{"formula": "PbMgCdBr6", "sg": "P-31c, #163", "xc": "r2SCAN+rVV10", "electrons per atom (filled shells, Pb 6s)": 2.0, "band centre from the valence band top (filled shells, Pb 6s) [eV]": -6.39, "electrons per atom (filled shells, Pb 6p)": 1.3, "electrons per atom (filled shells, Cd 4d)": 10, "band centre from the valence band top (filled shells, Cd 4d) [eV]": -7.28, "electrons per atom (filled shells, Br 4p)": 5.6}
{"formula": "CrRh6Cu", "sg": "P4/mmm", "xc": "r²SCAN", "electrons per atom (filled shells, Cr 3d)": 4.9, "band centre from the Fermi level (filled shells, Cr 3d) [eV]": -2.41, "electrons per atom (filled shells, Rh 4d)": 8.2, "band centre from the Fermi level (filled shells, Rh 4d) [eV]": -2.94, "electrons per atom (filled shells, Cu 3d)": 9.7, "band centre from the Fermi level (filled shells, Cu 3d) [eV]": -2.74}